First-principles data

We ran r²SCAN on Coᵢ× in Cs₂CoS₂F (P3̄m1) (24-atom cell) (remark: doubtful: the moment doesn't fit the electron count, so bands are partly filled on this k-mesh) and found that its net spin magnetic moment per cell is 2.125 μ_B and its largest on-site spin moment is 1.693 μ_B.

We ran GAM on Cl substituting for O (next to 3 Lu) in Y2LuScO6 (P-6m2) (1 in 18) (remark: doubtful) and found that its net spin magnetic moment per cell is 0.387 μ_B and its largest on-site spin moment is 0.065 μ_B.

We ran LDA+U on W_Ni in 2H-barium nickelate (P6₃/mmc) (1 in 6) and found that its net spin magnetic moment per cell is 2 μ_B and its largest on-site spin moment is 0.817 μ_B.

When N_O (6-fold site) in Rb₂LaNb₂O₇Cl (P4/mmm) (14.3% N) is calculated with r2SCAN-L, the net spin magnetic moment per cell is 1 μ_B.

We ran MS1 on V_Lu× in YLuO₃ (R3c) (30-atom cell) and found that its net spin magnetic moment per cell is 3 μ_B and its largest on-site spin moment is 0.652 μ_B.

We ran r²SCAN on Al_Sb× in In₃AlAs₃Sb (Pmm2) (32-atom cell) (remark: doubtful: the moment doesn't fit the electron count, so bands are partly filled on this k-mesh) and found that its net spin magnetic moment per cell is 1.516 μ_B and its largest on-site spin moment is 0.234 μ_B.

We ran r²SCAN on Al_Ge in EuHgGeSe₄ (Ama2) (1 in 4) and found that its net spin magnetic moment per cell is 27 μ_B and its largest on-site spin moment is 6.756 μ_B.

When Se_Cu in chalcopyrite copper gallium telluride (1 in 16) is calculated with r²SCAN, the net spin magnetic moment per cell is 1 μ_B and the largest on-site spin moment is 0.331 μ_B.